Simulation summary

Cu4Sn2BiSb (F222) by hybrid DFT (HSE06) → electronic density of states near the Fermi level (within about 0.2 eV) 0.374 states/eV per atom
Ta2Ir5Fe (Amm2) by DFT (PBEsol) → electronic density of states near the Fermi level (within about 0.2 eV) 0.650 states/eV per atom, spin polarization near EF -28.85 %
Sr2Rh3Pt (R-3m, no. 166), at 2.5 GPa by hybrid DFT (HSE06) → electronic density of states near the Fermi level (within about 0.2 eV) 0.402 states/eV per atom
Mn8Sn (I4/mmm, no. 139), uniaxially strained by -1% along [001] by optB86b-vdW → electronic density of states near the Fermi level (within about 0.2 eV) 1.178 states/eV per atom
ZrPd8 (I4/mmm, no. 139), at 4 GPa by DFT (r2SCAN) → electronic density of states near the Fermi level (within about 0.2 eV) 0.866 states/eV per atom
Ba3N (Cmme, no. 67) by DFT (LDA) → electronic density of states near the Fermi level (within about 0.2 eV) 1.142 states/eV per atom
NiNb2S4Se2 (C2/m, no. 12), +2.4% [001]/[010] shear strain by r²SCAN+rVV10 → electronic density of states near the Fermi level (within about 0.2 eV) 0.174 states/eV per atom
H2Hg2O3 (P-3m1, no. 164) by BEEF-vdW → electronic density of states near the Fermi level (within about 0.2 eV) 0.306 states/eV per atom, c11 68.15 GPa, c12 49.00 GPa, c13 14.52 GPa, c33 35.20 GPa, c44 1.56 GPa
FeNiAs (P-62m, no. 189) by DFT (PBEsol) (remark: not the ground state) → electronic density of states near the Fermi level (within about 0.2 eV) 0.817 states/eV per atom, spin polarization near EF -60.89 %, largest local magnetic moment (spin contribution) 1.532 μB, magnetocrystalline anisotropy energy (MAE, easy axis positive) -0.048 meV per atom, MAE per unit volume (positive for easy-axis anisotropy) -0.647 MJ/m³, mL (most magnetic element) 0.049 μB
Rh3CuAl4 (P4/mmm, no. 123) by DFT (PBEsol) → electronic density of states near the Fermi level (within about 0.2 eV) 0.227 states/eV per atom, Voigt–Reuss–Hill shear modulus 99.72 GPa, Young's modulus (Voigt–Reuss–Hill average) 254.4 GPa, c11 308.7 GPa, c12 128.9 GPa, c13 138.9 GPa
ScZr4In (Cmmm, no. 65) by vdW-DF3-opt2 → electronic density of states near the Fermi level (within about 0.2 eV) 1.192 states/eV per atom
Ag3Cu3Sn2 (R3m, no. 160) by SCAN → electronic density of states near the Fermi level (within about 0.2 eV) 0.216 states/eV per atom